Q: What does r2SCAN give for the (101) surface of Sr2CuGaO3S (P4/nmm)?
A: The γ_surf is 0.93 J/m^2.

Task: estimate the r²SCAN, against HSE06's band edges result for a nickel dopant on a germanium site in alpha-Ge3N4.
Answer: donor ionisation energy (E_C − E_D) 3.26 eV, acceptor ionisation energy (E_A − E_V) 1.19 eV and min(E_T − E_V, E_C − E_T) for the deepest defect level 1.19 eV

Q: What does r2SCAN give for the (100) face of Gd-Pd-Al compound GdPdAl (Pnma, No. 62)?
A: The E_vac − E_F is 2.78 eV.

Task: estimate the RPBE result for the Nb-W compound NbW4 (C2/m, No. 12).
Answer: adsorption energy of atomic oxygen at the GGA-RPBE level -1.80 eV and difference in adsorption energy (O minus CO) calculated with the RPBE functional 0.11 eV

Q: What does PBEsol give for Ti2CdC (P63/mmc)?
A: The cell volume per atom is 14.5 Å^3/atom.

Q: What does vdW-DF-cx give for the niobium platinum telluride Nb2PtTe6 (P-31m, No. 162)?
A: The cell volume per atom is 26.7 Å^3/atom.

Task: estimate the r2SCAN result for the manganese molybdenum nitride MnMoN2 (Pbcm, No. 57).
Answer: cell volume per atom 10.0 Å^3/atom

Task: estimate the r2SCAN result for the tantalum tungsten boride TaWB (Cmcm, No. 63).
Answer: net spin moment 0.00 Bohr magnetons per atom